| Formula | Symmetry | System | Functional | Remark | E_form [eV] |
|---|---|---|---|---|---|
| 1:2 ordered perovskite Ba3MgNb2O9 | - | neutral V_Mg, at the Mg-rich extreme | DFT (r2SCAN) | - | 9.40 |
| YRhB4 | Pbam | neutral V_Y, at the Y-rich extreme | DFT (r2SCAN) | - | 4.77 |
| BeGeP2 | I-42d | neutral Ge vacancy, Ge-rich | DFT (r2SCAN) | ends as P on Ge's site beside a vacancy of P | 2.50 |
| sulvanite-type Cu3NbS4 | - | neutral V_S, at the S-rich extreme | DFT (r2SCAN) | - | 4.11 |
| ZnInGaO4 | R3m | neutral V_O, Wyckoff position 3a at (0, 0, 0.36), O-rich limit | DFT (r2SCAN) | - | 4.51 |
| TaB | Cmcm | neutral V_B, at the B-rich extreme | DFT (r2SCAN) | - | 2.74 |
| alpha-Bi2O2(SeO3) | - | neutral V_Bi, 4c site (0.38, 0.25, 0.47), under Bi-rich conditions | r2SCAN+rVV10 | - | 5.68 |
| Ba3Ti2O7 | Fmm2 | neutral V_O, Wyckoff position 4a at (0, 0, 0.51), O-rich limit | DFT (r2SCAN) | - | 5.28 |